Computed values

Within transition-state theory on HSE06-D3(BJ)//r²SCAN+rVV10, phenol adsorbed on methyl-functionalized amorphous SiO2 (model of SiOCH) with 2.8 Si-CH3/nm² and 1.4 OH/nm² (at a gas pressure of 10 Pa, in a 1.45 nm² simulation cell) (remark: not checked against measurements; one patch of a glass that a learned potential made; the slab may have a lower form) is found to have a log10 θ_mol,eq (fractional, non-reactive) at 250 °C of -5.2.